Computed values

We ran HSE06 on the (010) surface of LuTaO4 (Pc) (10.1 Å film) and found that its theoretical band gap E_g is 5.43 eV.
In the lab, GaSe (phase not stated) shows an electron affinity of 3.35 eV. We ran LDA on a nanosheet of 2H epsilon-gallium selenide (1 ML) and found that its CBM depth below vacuum is 3.90 eV.
When a neutral vacant Bi site (Va_Bi) (8-fold site) in monoclinic SrRuBi₂ (C2/m, no. 12) (32-atom host supercell) is calculated with PBEsol, the average outward movement of the atoms coordinating the defect site is -0.081 Å and the maximum host-atom displacement is 0.675 Å.
We ran PBEsol on monoclinic PdSeS (P2₁/c, no. 14) and found that its cell length a is 7.336 Å, its b lattice parameter is 5.609 Å, its c is 5.723 Å, its density is 6.136 g/cm^3, its ⟨d_NN⟩ is 2.286 Å and its conventional unit cell angle β is 91.53 °.
When Cs4CaPbSn2Br12 (I4/mmm) is calculated with PBE, the heat of formation is -1.53 eV/atom.
When an orthorhombic MnVO₄(100) slab (Cmmm, no. 65) (film thickness 6.3 Å) is calculated with PBEsol, the ⟨d_NN⟩ is 1.810 Å, the height difference between the highest and lowest nuclei in the film is 5.891 Å and the shortest interatomic distance d_min is 1.724 Å.
When SnBiSbTe4 (R3m) is calculated with PW91 (remark: doubtful: the gap is so narrow that the bands may be inverted), the orientationally averaged effective hole mass (harmonic average) is 0.064 m₀.
When a nanosheet of alpha-titanium trichloride (1 ML) is calculated with PBE+D3(BJ), the ⟨d_NN⟩ is 2.415 Å, the thickness between the outermost atoms is 2.830 Å and the cell length a is 5.949 Å.
When the (010) surface of monoclinic NbTe2 (C2/m) (7.3 Å film) is calculated with PBEsol, the density of electronic states g(E) within roughly 0.4 eV on either side of the Fermi level is 0.542 states/eV per atom.
We ran PBE on a tetragonal GeSi₅(100) slab (I-4m2, no. 119) (film thickness: 3.9 Å, termination: H) and found that its theoretical minimum direct band gap is 2.093 eV.
We ran r2SCAN on a trigonal PbSiGe₂(11-20) slab (P3m1, no. 156) (film thickness 10.4 Å) and found that its CBM depth below vacuum is 4.43 eV.
We ran PBEsol on a neutral vacant Se site (Va_Se) in rhombohedral Mn₂SSe (R-3m, no. 166) (28-atom host supercell) and found that its average outward movement of the atoms coordinating the defect site is 0.401 Å and its maximum host-atom displacement is 0.418 Å.
We ran PET-MAD-S 1.6 (machine-learned potential) on triclinic AlGa₂PAs₂ (P1, no. 1) and found that its longitudinal acoustic velocity (polycrystalline average) is 5.385 km s⁻¹, its polycrystalline transverse sound velocity is 3.119 km s⁻¹ and its θ_D from elastic constants is 367.8 K.
In the lab, AlAs (F-43m) shows an electron affinity of 3.5 eV (300 K). When a B3 aluminum arsenide(110) slab (film thickness 18.2 Å) is calculated with PBE, the CBM depth below vacuum is 4.34 eV.
When neutral antisite Cd on the Sn sublattice (Cd_Sn) in orthorhombic cadmium stannate (28 atoms per supercell, pure elements as reference) is calculated with LDA (remark: doubtful: it includes the strain energy of another functional's geometry), the formation energy E_f is 4.76 eV.
When a substitutional Fe impurity at the Pt site (Fe_Pt) (site 4 of 4) in trigonal Pt₄S₃Se₅ (P3m1, no. 156) (1 out of 12) is calculated with rev-vdW-DF2, the ΔE_sub is 0.15 eV.